Task: estimate the HSE06 result for a C dangling bond (backed by three Si, a C adatom over a second-layer C) near the interface of nitrided SiO2 on the polar faces of 4H-SiC (0.4 Å into the amorphous SiO2 from interface 1, the Si face, (0001), of 4H-SiC against nitrided SiO2) (remark: one site in one model; this method missed its lab check).
Answer: isotropic C-13 hyperfine coupling of the atom with the most spin (charge state 0) 211.3 MHz